Ba4O3 [R-3m] by r2SCAN+rVV10 → r2SCAN+rVV10 work of adhesion W_ad with Ni(111) 2.64 J m⁻²